- amorphous Ge48Se47Te5: DFT-r2SCAN (remark: a learned potential made the glass) total dielectric constant (electronic + ionic) 20.4